## ReSiTa [P31m, #157], Vac_Si⁰ (9-fold site), vs. pure elements, 27 atoms/cell
vdW-DF3-opt2 results
E_form: 1.53 eV

## PtZn₃ [I4/mmm, #139], (100)-oriented surface, film thickness 7.6 Å
CHGNet 0.3.0 (machine-learned potential) results
surface energy γ: 0.42 J/m2

## AuIr₂Zn₃ [Cmmm, #65], Au_Ir⁰, vs. pure elements, 24 atoms/cell
r²SCAN+SOC results
remark: doubtful: it includes the strain energy of another functional's geometry
E_form: 0.24 eV

## Cd6SSe4Te [C2], (100) surface, 6.5 Å film
HSE06 hybrid DFT results
electron affinity: 3.78 eV